compound	symmetry	method	average electron effective mass [m₀]
FrCuCl4	C2/c	r2SCAN+rVV10	1.50
barium tin vanadium oxide Ba₄Sn₃VO₁₂	I4/mmm	r2SCAN+U	9.60
rubidium palladium sulfide RbPd₂S₃	R-3m	DFT (r2SCAN)	0.52
Sr₂MnTeO₆	I4/m	r2SCAN+U	0.44
rhombohedral cobalt hexafluorozirconate	-	r2SCAN+U	33.00
cesium lithium cerium oxide CsLiCeO₃	Cmcm	DFT (r2SCAN)	27.00
rubidium holmium hafnium sulfide Rb₃Ho₃HfS₈	R-3m	r2SCAN+rVV10	0.63
AuSeO₃	P-1	r2SCAN+rVV10	2.30
Ag2CuCl2F	Cmc21	r2SCAN+rVV10	0.85
ZnVP₂O₇	P-1	r2SCAN+U	0.52
thallium pentaphosphide	Pmc2₁	DFT (r2SCAN)	0.91
lithium actinium beryllium hydride LiAcBe₂H₈	P-3	DFT (r2SCAN)	1.20
Rb2U(PO4)2	P-3	r2SCAN+U	13.00
C₉H₁₀N₄O₂S	P-1	r2SCAN+rVV10	8.60
francium silver fluoride FrAgF₃	I4/mcm	DFT (r2SCAN)	0.75
lithium tantalum niobium sulfide Li₂TaNbS₄	P-6m2	DFT (r2SCAN)	0.62